PBEsol+DMFT predicts that orthorhombic scandium titanium oxide Sc$_{2}$TiO [#65] has a calculated band gap of 0.00 eV.
HSE gives tetragonal GeSe$_{2}$ [#92] a calculated band gap of 2.02 eV. When GeSe2 (amorphous) is measured, the optical gap is 2.2 eV (optical absorption).
WC gives Ba2AuP [Fm-3m] a calculated band gap of 0.58 eV.
HSE predicts that rhombohedral Ga$_{2}$Al$_{2}$BP$_{5}$ [#160] (+1.5% (10-10) biaxial strain) has a calculated band gap of 1.54 eV.
r2SCAN0 predicts that monoclinic calcium titanium sulfide CaTi$_{2}$S$_{5}$ [#5] has a calculated band gap of 1.72 eV.
MS2 predicts that cubic niobium cobalt silicide NbCoSi [#216] (fixed VCoSi cell) has a calculated band gap of 0.97 eV.
GGA-PBEsol predicts that Na3GaI4 [I4/mmm] has a calculated band gap of 1.88 eV.
r2SCAN+rVV10 predicts that cubic Ni-Cu-Ga-Al compound NiCuGaAl [#216] has a calculated band gap of 0.00 eV.
HSE12s predicts that trigonal BaMgAg$_{2}$V$_{2}$O$_{8}$ [#147] (+1.5% uniaxial deformation along [1-100]) has a calculated band gap of 4.68 eV.
HSEsol+SOC gives TiSnSe4 [C2/m] (+2.4% biaxial strain in the (100) plane) a calculated band gap of 0.00 eV.
GGA-PBEsol predicts that Nb2CrMn [Fm-3m] (-1% uniaxial strain along [001]) has a calculated band gap of 0.00 eV.
DD-RSH-CAM predicts that rock-salt CaO (shear strain of +3% between the [110] and [001] directions) has a calculated band gap of 6.93 eV. In the lab, unstrained CaO (Fm-3m) shows a band gap of 7.0 eV.